Al3Ni5 (Cmmm, No. 65), r2SCAN structure, axes c < a < b / HSE06 + Boltzmann transport with a constant mean free path (remark: not checked against measurements) / orbital MR (B ⊥ I, Bλ = 100 T nm, three-axis average): 1.4 % / orbital MR (B ⊥ I, Bλ = 1000 T nm, three-axis average): 32 % / three-axis-averaged longitudinal orbital magnetoresistance at Bλ = 100 T·nm: 0.67 % / three-axis-averaged longitudinal orbital magnetoresistance at Bλ = 1000 T·nm: 18 %
HF adsorbate on a clean TiN(100) substrate, coverage 0.86 per nm², reacted: split into F (on Ti) and H (on Ti), 1 F-H bond opened / RPBE / shortest bond from adsorbate F to surface Ti: 1.83 angstrom